Crystal, Symmetry, System, Functional, Remark, Result
tetragonal intermetallic HfZr₂Ag, P4/mmm, -, PET-OMat-S (machine-learned potential), -, isotropic shear modulus μ (Hill approximation) 41.02 GPa; Hill-averaged Young's modulus 108.3 GPa; second-order elastic constant C11 165.7 GPa; second-order elastic constant C12 47.15 GPa; second-order elastic constant C13 89.67 GPa; second-order elastic constant C33 118.5 GPa
Hf2ZrTa3Cr6, Cmmm, -, optB88-vdW, -, calculated band gap 0.00 eV
Ga2Al5P4Sb3, R3m, +3% biaxial strain in the (11-20) plane, r2SCAN+rVV10, -, strain energy Es 19.75 meV/atom; mean biaxial stress (tension positive) 4.235 GPa
tetragonal Ba₄AsBiO, I4mm, in the unit cell of Ba₄SbBiO, DFT (r2SCAN), -, avg. NN distance rNN 2.975 Å; mean bond length between the As site and its 9 nearest neighbours 3.617 Å
cubic intermetallic HfAuAl, F4̄3m, -, DFT (LDA), -, mean atomic volume 19.6 Å3/atom
cubic Al₃BN₄, P4̄3m, at 6 GPa, RS-DDH, -, calculated minimum direct band gap 5.187 eV
InAl3B2Sb6, P3m1, -, DFT-PBEsol, -, mean atomic volume 25.9 Å3/atom
tetragonal intermetallic CdMnSn, P4/nmm, -, PBEsol+DMFT, not the ground state, calculated band gap 0.00 eV
Ru2Ge, P-62m, -, PET-OMAD-S (machine-learned potential), -, mean atomic volume 14.0 Å3/atom
orthorhombic cesium rubidium indium bromide CsRbInBr₅, Pmmm, -, DFT-PBEsol, doubtful: the cell and its end members may not have kept one structure, formation energy referenced to the P4/mmm phases of Cs₂InBr₅ and Rb₂InBr₅ 0.057 meV/atom
trigonal Ga₆NP₄As, P3m1, -, LAK, doubtful: the cell isn't fully relaxed, E_form -0.43 eV atom⁻¹
In3Sb2, P-3m1, -, SCAN, -, density of states within about 0.2 eV of the Fermi energy 0.376 states/eV per atom